Calculated properties

According to PBEsol, SrPdGa₃ (Cmcm, #63) (+1% uniaxial strain along [100]) has a volume of 19.9 Å³/atom.